Within HSE06 hybrid DFT, Ga2AgPd2 (No. 164) is found to have a theoretical VBM–CBM gap of 0.00 eV.